A neutral As vacancy (site 2 of 4) in orthorhombic In₄GaAs₄Sb (Imm2, no. 44) (30-atom supercell) was studied in HSE, where its computed widest gap near the Fermi level equals 0.285 eV and its computed gap between filled and empty levels equals 0.000 eV.
tetragonal scheelite BiVO₄ was studied in HSE, where its computed widest gap near the Fermi level equals 3.290 eV and its computed gap between filled and empty levels equals 3.290 eV.
delafossite CuAlO2 (R-3m) was studied in GGA-PBEsol, where its computed band gap equals 1.94 eV.
A 2D slab of rhombohedral TaSSe (R3m, no. 160) (1L nanosheet) was studied in r2SCAN+D3(BJ), where its formation energy equals -1.00 eV/atom.
orthorhombic Pb₃Sn₂Se₅ (Immm, no. 71) was studied in GGA-PBEsol, where its formation energy equals -0.50 eV/atom.
A neutral Al vacancy (5-fold site) in Ba2In5Al3 (P-4m2) (30-atom cell, from the pure elements) was studied in r²SCAN, where its formation energy equals 0.92 eV.
Within r²SCAN, vanadium at the Ti position in orthorhombic TiNi₄Cu₃ (Fmmm, no. 69) (site fraction 1/4) is found to have a density of states within about 0.4 eV of the Fermi level of 0.647 states/eV per atom.
Within SOGGA11, V substituting for Mo in Mg2Mo3O8 (P63mc) (1 in 6) (remark: doubtful: it includes the strain energy of another functional's geometry) is found to have a substitution energy of -0.88 eV.
Within PET-MAD-S 1.6 (machine-learned potential), the (110) surface of monoclinic Pb₂HgO₂Cl₂ (C2/m, no. 12) (7.3-Å-thick slab) is found to have a surface energy of 0.32 J/m2.
Within GGA-PBEsol, the (101) surface of tetragonal CrPt₅ (P4/mmm, no. 123) (10.6-Å-thick slab) (remark: doubtful) is found to have a density of states within about 0.2 eV of the Fermi level of 1.257 states/eV per atom.
Mo4Se3Te5 (Cm) was studied in r2SCAN+rVV10, where its computed band gap equals 0.69 eV.
Within GGA-PBEsol, RbKSc2As2O (I4mm) is found to have a volume of 23.3 Å³/atom.
Within r²SCAN, a neutral Cs vacancy (next to 1 H) in tetragonal Cs₄TeHI (I4mm, no. 107) (relative to the pure elements, supercell of 35 atoms) is found to have a formation energy of 2.69 eV.
A (11-20) film of PdSe2 (about 8 Å thick) was studied in HSE, where its work function equals 4.88 eV.
Within LDA, the (100) surface of tetragonal SrCo₂Ga₂ (I4/mmm, no. 139) (4.1-Å-thick slab) (remark: doubtful) is found to have a spin polarisation near the Fermi level of -44.22 %.
rhombohedral ScNiPt₃Au (R3m, no. 160) was studied in HSE (remark: doubtful: the cell and its end members may not have kept one structure), where its energy of mixing from ScNi4Au and ScPt4Au in the F-43m structure equals -65.73 meV/atom.